DFT-PBEsol gives a (010)-oriented orthorhombic Ti₃Sn surface (Cmcm, #63) (10.4 Å film) a work function of 4.1 eV. hybrid DFT (HSE06) gives a (10-10)-oriented rhombohedral CaAg₂Ga surface (R-3m, #166) (7.8 Å film) (remark: doubtful: it includes the strain energy of another functional's geometry) a γ_surf of 0.8 J/m². HSE06+D3(BJ) predicts that a sheet of SbP (R3m) (1 layer) (remark: doubtful) has an ionization potential of 5.7 eV. DFT-PBEsol predicts that a (110)-oriented monoclinic Hf₄NiGe₄ surface (C2/m, #12) (13.8 Å film) has a work function of 4.5 eV. optB88-vdW gives a neutral Zn vacancy in Ca6ZnGa (I4/mmm) (32-atom cell, from the pure elements) an energy of formation of 1.0 eV. DFT (r2SCAN) predicts that neutral v_{S} (next to 1 As and 2 In) in a sheet of InAsS₃ (20-atom cell) (remark: doubtful) has an electron affinity (EA) of 4.6 eV. DFT-PBEsol gives hexagonal Hf₃Co₂Au₃ (P-62m, #189) a density of states N(E) averaged over approximately EF ± 0.2 eV of 0.598 states/eV per atom, a Voigt–Reuss–Hill shear modulus of 73.10 GPa, an isotropic Young's modulus in the Voigt–Reuss–Hill (VRH) scheme of 192.3 GPa, an elastic constant C11 of 291.5 GPa, an elastic constant C12 of 123.8 GPa and an elastic constant C13 of 129.0 GPa. hybrid DFT (HSE06) gives neutral Fᵢ in rhombohedral RbSbTe₂ (R-3m, #166) (28-atom cell) a theoretical largest spacing between adjacent energy levels near the Fermi level of 1.070 eV and a theoretical ε(lowest unoccupied) − ε(highest occupied) of 0.000 eV. rVV10 gives monoclinic MnPt₂Se₆ (C2/m, #12) a Voigt–Reuss–Hill shear modulus of 15.31 GPa, an isotropic Young's modulus in the Voigt–Reuss–Hill (VRH) scheme of 40.28 GPa, a largest atomic spin magnetic moment of 3.062 μ_B and a VRH Poisson's ratio of 0.315. DFT-PBEsol gives rhombohedral Hg₃ZnSe₂Te₂ (R3m, #160) an elastic constant C44 of 13.59 GPa, a VRH Poisson's ratio of 0.360, a longitudinal sound speed in the polycrystalline material of 2.970 km s⁻¹, a polycrystalline transverse sound velocity of 1.387 km s⁻¹ and a θD^el of 149.7 K. r2SCAN+SOC gives orthorhombic Sc₅Si₂Bi (Fmmm, #69) a density of states N(E) averaged over approximately EF ± 0.4 eV of 1.063 states/eV per atom. r2SCAN+SOC gives a (10-10)-oriented trigonal Pt₃Cu₂ surface (P-3m1, #164) (9.4 Å film) (remark: doubtful: it includes the strain energy of another functional's geometry) a γ_surf of 2.1 J/m². EAM (force field) gives Pt4CuAl3 (Fmmm) (remark: doubtful: it relaxed to a cell whose proportions differ from the given one's by over 8%) a lowest optical phonon frequency at Γ (imaginary shown as negative) of 67.75 1/cm. PET-OMAD-S (machine-learned potential) gives Cu substituting for Ag in Nb2MoRu4Ag (P4/mmm) (1 in 4) a substitution energy of -0.6 eV. DFT (LDA) predicts that triclinic In₃Al₄As₄Sb₃ (P1, #1) has a theoretical ε(lowest unoccupied) − ε(highest occupied) of 0.000 eV. DD-PBE0 predicts that Zn_{Tl} (4-fold site) in monoclinic Tl₄ZrS₄ (C2/m, #12) (1 in 12) (remark: doubtful: the moment doesn't fit the electron count, so bands are partly filled on this k-mesh) has a theoretical largest spacing between adjacent energy levels near the Fermi level of 1.563 eV, a theoretical ε(lowest unoccupied) − ε(highest occupied) of 0.000 eV, a total spin magnetic moment of the cell of 0.500 μ_B and a largest atomic spin magnetic moment of 0.066 μ_B. HSEsol gives Au_{Ru} (next to 4 Al, 1 Pt, 5 Ru and 4 Ti) in tetragonal TiRu₂Pt₂Al₃ (P4mm, #99) (1 in 8) (remark: doubtful: the cell isn't fully relaxed) a density of states N(E) averaged over approximately EF ± 0.4 eV of 0.235 states/eV per atom. SevenNet-0 (machine-learned potential) gives monoclinic Zr₄Nb₂Fe₃Zn₃ (C2/m, #12) a θD^el of 246.2 K. hybrid DFT (HSE06) predicts that Pt substituting for Si in Nb5Si3 (P63/mcm) (1 in 12) (remark: doubtful: it includes the strain energy of another functional's geometry) has a substitution energy of 0.6 eV. PET-OMat-S (machine-learned potential) predicts that BaNiIrAs2 (F222) has a volume per atom of 21 Å3/atom. DFT-PBEsol gives Pt_{Ag} (site 4 of 5) in monoclinic Ag₅Al₇ (Pm, #6) (1 in 10) a density of states N(E) averaged over approximately EF ± 0.4 eV of 0.316 states/eV per atom. PET-OMat-S (machine-learned potential) predicts that a (001)-oriented tetragonal CrAg₈ surface (I4/mmm, #139) (8.1 Å film) has a γ_surf of 0.9 J/m². DFT-PBEsol predicts that CrPt2Al (P4/mmm) has a density of states N(E) averaged over approximately EF ± 0.4 eV of 0.593 states/eV per atom, a DOS spin polarization near EF of 41.13 % and a largest atomic spin magnetic moment of 3.112 μ_B. DFT (r2SCAN) predicts that monoclinic Cs₂BaCd₂Te₄ (C2/m, #12) (remark: doubtful) has an effective mass of electrons of 0.28 m₀.